compound & space group & system & theory & result \\
\hline
In₃Al₄P₄Sb₃ & R3m & - & LDA & electronic density of states near the Fermi level (within about 0.4 eV) 0.144 states/eV per atom \\
Zr₂PdNi₃Al₂ & P3m1 & point defect Sn_{Al} (next to 3 Ni and 3 Pd), sublattice concentration 1/8 & r²SCAN+SOC & electronic density of states near the Fermi level (within about 0.4 eV) 0.564 states/eV per atom \\
YMnCo₄ & F4̄3m & - & OFR2 & electronic density of states near the Fermi level (within about 0.4 eV) 0.932 states/eV per atom; DOS spin polarization near E_F -68.04 %; largest on-site spin moment 3.802 μ_B \\
Hf₃TiPt₁₈In₂ & I4mm & - & OFR2 & electronic density of states near the Fermi level (within about 0.4 eV) 0.409 states/eV per atom \\